First-principles data

DFT-HSE06 run on BS (space group No. 225) finished: density of states N(E) averaged over approximately E_F ± 0.2 eV = 0.228 states/eV per atom, mean carrier speed at the Fermi energy = 15.47 10⁵ m/s
rev-vdW-DF2 run on TaNb2Mo5 (space group No. 139), -1.5% biaxial strain in the (001) plane, other dimensions held finished: density of states N(E) averaged over approximately E_F ± 0.2 eV = 0.530 states/eV per atom, elastic strain energy = 13.32 meV/atom, average in-plane stress (σ_xx + σ_yy)/2 (tensile > 0) = -8.930 GPa